Calculated properties

crystal  symmetry  case  functional  result  observed
SmInS₃  Pmc2₁  -  r²SCAN+rVV10  mass per unit volume 5.21 g/cm^3; E_hull (compound itself excluded from the hull) 22 meV/atom  SmInS3 (orthorhombic, Pbam): density = 5.08 g/cm³ (directly measured density)
hcp dysprosium  P6₃/mmc  no spin  r2SCAN  mass per unit volume 8.44 g/cm^3; density of states at the Fermi energy 1.618 per eV per atom  Dy (hcp, P63/mmc): density = 8.55 g/cm³ (293 K)
Ca₇Ce₈Re₈InH₄₈  F4̄3m  -  r2SCAN  mass per unit volume 6.39 g/cm^3; E_hull (compound itself excluded from the hull) -2 meV/atom; atomisation energy per atom 3.64 eV atom⁻¹  -
AlZr₄N₃  P6₃/mmc  no spin  r2SCAN  mass per unit volume 6.34 g/cm^3; atomisation energy per atom 6.67 eV atom⁻¹; density of states at the Fermi energy 0.244 per eV per atom  -